Computed values

With RPBE, we obtain for Sc2O2Se in I4/mmm a direction-averaged hole mass m$_h$ (harmonic mean) of 0.514 m_e.
Calculations on PbSnCaCl$_6$ in P312, no. 149 with PBE yield a direction-averaged hole mass m$_h$ (harmonic mean) of 0.874 m_e.